DFT results

## K8Sr4Hg4BiSb3As4 (Pm)
DFT-HSE06 results
calculated electronic band gap: 0.48 eV